First-principles data

TS of the protolysis SiHCl3(g) + CH3C(O)OH(g) → SiCl3OC(CH3)(O)(g) + H2(g), via the spin-singlet route / ωB97X-D3(BJ) / H–H distance of the bond being formed 1.02 Å / Mayer bond order of the nascent H–H bond 0.40